DFT-PBE predicts that the magnesium zinc oxide MgZnO$_2$ in P3m1 (+1.6% uniaxial deformation along [0001]) has a unit-cell edge length a of 3.284 angstrom, a length of lattice vector c of 5.291 angstrom, a volumetric mass density of 4.088 g/cm³, a nearest-neighbor distance averaged over all atoms of 1.999 angstrom, a shortest Mg–neighbor distance in the first coordination shell of 1.986 angstrom and a maximum first-shell Mg–neighbour separation r$_{max}$ of 2.010 angstrom.